Boltzmann equation in r²SCAN+rVV10 gives Sc2SiS [I41/amd] (temperature: 300, grain: 20) (remark: without scattering by electrons; metallic, and in good metals electrons carry most of the heat; the lattice part leaves out scattering by electrons, so may be too high) an average lattice thermal conductivity at 300 K from the Boltzmann transport equation with r2SCAN of 29.97 W/mK, a smallest eigenvalue of the κ_L tensor at 300 K (r2SCAN-BTE) of 22.91 W/mK, a ratio of maximum to minimum directional lattice thermal conductivity at 300 K from the Boltzmann transport equation with the r2SCAN functional of 1.46 and a r²SCAN+rVV10 κ_l,avg at T = 300 K and grain size d = 20 nm of 9.65 W/mK.
r²SCAN+rVV10 gives the copper titanium telluride Cu4TiTe4 [I-42m] a formation energy per atom of -0.33 eV per atom.
DFT-HSE06 predicts that the potassium lithium iridium oxide K3LiIrO4 [C2/c] has a calculated smallest valence-to-conduction band separation at the same k-point of 2.57 eV.
As measured, LiYW2O8 (P2/c) has a density of 6.73 g/cm³ (wolframite type, single crystal). DFT-r2SCAN gives the lithium yttrium tungsten oxide LiYW2O8 [P2/c] a density of 6.73 g cm⁻³, an energy relative to the most stable decomposition products of -13 meV per atom and a cohesion energy of 6.45 eV per atom.
isotropic Eliashberg theory in r²SCAN predicts that the niobium molybdenum boride Nb2MoB2 [P4/mbm] has a superconducting T_c within the isotropic approximation to Eliashberg theory of 0.0 K.
DFT-r2SCAN gives Sr3CrSe5 [P63/mcm] a lowest plasma energy ħω_p over all polarisations of 0.06 eV, an intermediate-to-maximum principal plasma frequency ratio of 0.01, an integrated solar absorptance A_sol of an optically flat surface of 69 %, a visible light transmittance of a film 10 nm thick of 70 %, a localized surface plasmon resonance quality factor −ε_1/ε_2 at 633 nm of 0.00 and a reflectance R at λ = 633 nm of 25 %.
DFT-HSE06 predicts that AgIn2PS2 [I-4m2] has a calculated energy gap of 1.19 eV.
DFT-r2SCAN gives a (01-18) slab of Mg-Zr-Co compound MgZr3Co8 [R3m] a surface energy γ of 2.29 J m⁻².
rev-vdW-DF2 predicts that the Nb-Au-Al compound Nb2AuAl3 [P4/mmm] has a formation energy per atom of -0.29 eV per atom.
r²SCAN+rVV10 predicts that the La-Co-Tl-Sn compound La3Co2TlSn6 [Cmmm] has a formation energy per atom of -0.57 eV per atom.
DFT-r2SCAN gives the (103) surface of Hf2Au [I4/mmm] a workfunction of 4.12 eV.
r²SCAN+rVV10 predicts that the sodium indium telluride NaInTe2 [I-42d] has a formation energy per atom of -0.71 eV per atom.
r²SCAN+rVV10 predicts that RbMg4P3 [P4/mmm] has a net magnetization of 0.00 μB per atom.
DFT-r2SCAN gives KLuZnTe3 [Cmcm] an average sound velocity v_m of 1.31 km s⁻¹, a max. P-wave velocity V_P over all directions of 3.43 km s⁻¹, a slowest speed of sound in any crystal direction of 0.40 km s⁻¹, a polycrystalline acoustic impedance of 14.0 MRayl and a minimum lattice thermal conductivity at 300 K (Cahill model) of 0.27 W/mK.
Boltzmann equation in r²SCAN gives the barium indium aluminum telluride BaInAlTe4 [P4/nbm] a fractional contribution of intermode tunnelling to κ_ph at T = 300 K from the phonon Boltzmann equation in r2SCAN of 4.92 %, a ratio of maximum to minimum directional lattice thermal conductivity at 300 K from the Boltzmann transport equation with the r2SCAN functional of 1.69, a smallest eigenvalue of the κ_L tensor at 300 K (r2SCAN-BTE) of 1.28 W/mK, a mean phonon Γ/ω at 300 K (r2SCAN BTE) of 1.50 % and a r2SCAN direction-averaged lattice thermal conductivity κ_L at 300 K of 1.6 W/mK.
r²SCAN+U+rVV10, with HSE06's ε∞ gives the lithium iron oxide Li8Fe4O11 [P1] a highest Γ-point phonon frequency including LO–TO splitting of 729 1/cm.
DFT-r2SCAN predicts that Fe6Ga2B [P-62m] has a formation energy per atom of -0.14 eV per atom.
anisotropic Eliashberg theory in r²SCAN predicts that the scandium platinum silicide ScPt2Si [Cmcm] has an anisotropic Eliashberg T_c (r2SCAN) of 0.2 K.
DFT-r2SCAN gives PtTe5 [P-3m1] an elastic shear modulus of 14 GPa and an E of 34 GPa.
DFT-r2SCAN gives NiRh2Ga3 [P4/mmm] a volume per atom of 13.0 Å³/atom.
r²SCAN+rVV10 gives the TaI2Br2(010) surface [Immm] a surface energy γ of 0.16 J m⁻².
DFT-r2SCAN gives the calcium cadmium beryllium oxide CaCd2BeO4 [I-42m] a volume per atom of 13.3 Å³/atom.
isotropic Eliashberg theory in r²SCAN predicts that the nickel palladium silicide NiPdSi2 [Pmc21] has an isotropic Eliashberg T_c (r2SCAN) of 0.0 K.
DFT-r2SCAN predicts that the layered perovskite Sr2Nb2O7(010) surface [Cmc21] has an IP of 6.85 eV.